Task: estimate the r2SCAN result for Pr4Na5Ge4O16F (space group I-4).
Answer: κL along a at 300 K (BTE, r2SCAN) 1.04 W/m·K, phonon thermal conductivity along b at 300 K from r²SCAN Boltzmann transport calculations 1.04 W/m·K, κL along c at 300 K (r2SCAN-BTE) 1.45 W/m·K, mean free path above which phonons carry half of the heat at 300 K (Boltzmann transport, r²SCAN) 10.7 nm, average LTC at 300 K excluding isotope scattering, from r2SCAN Boltzmann transport calculations 1.18 W/m·K and proportion of heat-carrying phonon scattering due to four-phonon interactions in an r2SCAN BTE calculation at 300 K 16.6 %

Task: estimate the r2SCAN result for Zn8Ni4Y (space group I4/mmm).
Answer: net spin moment 0.00 Bohr magnetons per atom

Task: estimate the phonons at Γ and the response to a field (r2SCAN+rVV10) result for CdAs2 (space group I4122) (temperature: 300, bands: hse06, carriers: holes, doping: 19).
Answer: relative permittivity εr (static, AMSET input) 17.7 and effective polar-optical-phonon (POP) energy 13 meV

Q: What does r2SCAN give for SnAl4Ga2LiAs7 (space group P3m1)?
A: The E_form is -0.53 eV per atom.

Task: estimate the a learned potential result for AgNa2PS4 (space group Pmn2_1).
Answer: ΔE from this crystal to the lowest-energy alternative found by structure search (both optimized with a machine-learned interatomic potential) -27 meV atom⁻¹

Q: What does r2SCAN give for MgZr2 (space group R-3m)?
A: The ħω_p (r²SCAN) is 3.45 eV, the r2SCAN resistivity of a square wire of width 8 nm at 300 K is 56.6 μΩ·cm, the r2SCAN electron-phonon resistivity at 77 K in the Ziman approximation is 11.26 μΩ·cm, the Drude mean free time of electrons at 300 K from the r2SCAN functional is 7.1 fs, the temperature coefficient of resistivity (TCR) due to electron-phonon scattering at 300 K, calculated with r2SCAN is 0.348 % per K and the resistivity anisotropy ρ_max/ρ_min is 5.23.

Q: What does r2SCAN give for the (110) surface of Nb2CoB2 (space group P4/mbm)?
A: The surface energy σ is 3.24 J m⁻².

Q: What does r2SCAN+rVV10 give for Y4BiMgSe4 (space group I4/m)?
A: The crystallographic density Dx is 6.08 g/cc, the E_compound − E_competing phases is 76 meV atom⁻¹, the cohesive energy per atom is 4.95 eV per atom and the density of states at the Fermi level is 0.33 per eV per atom.

Task: estimate the derived from AMSET without the carriers' screening of phonons (r2SCAN's bands fitted to HSE06's, with spin-orbit coupling), and from the phonons' Boltzmann equation (r2SCAN) result for Ga3CuP2Se2 (space group P-4m2).
Answer: dimensionless figure of merit at 600 K, optimised over electron concentration, with the phonon thermal conductivity scaled from 300 K 0.22

Q: What does r2SCANh give for Hg4K3RbSb4Te10Se2 (space group Pm)?
A: The E_form is -0.52 eV per atom.

Task: estimate the r2SCAN+D4 result for YCBr (space group C2/m).
Answer: shear modulus of elasticity 16 GPa and E-modulus 40 GPa

Q: What does r2SCAN give for the (331) surface of LuC (space group Fm-3m)?
A: The work function is 2.55 eV.